First-principles data

Within M05-2X, GaAl3PAs3 (#38) (-3% biaxial strain in the (001) plane) is found to have a computed smallest direct gap of 4.146 eV. BaCaSe2 (R-3m) was studied in r²SCANh, where its computed smallest direct gap equals 3.412 eV. Within r²SCANh, RbNaTa2O6 (Fm-3m) is found to have a computed smallest direct gap of 3.402 eV. Sb2S2Te (#160) was studied in PBE0, where its computed smallest direct gap equals 1.483 eV. OCl2 (#141) was studied in evGW0@r²SCAN, where its computed smallest direct gap equals 4.482 eV. ZrSi3Ge4 (#160) was studied in HSE06, where its computed smallest direct gap equals 1.010 eV and its hole mass (harmonic mean over directions) equals 0.241 m_e. Sc2FeRuIn2 (#38) (+1.2% uniaxial strain along [100]) was studied in N12-SX, where its computed smallest direct gap equals 0.919 eV. LiN3 (#12) was studied in DD-PBE0, where its computed smallest direct gap equals 6.965 eV.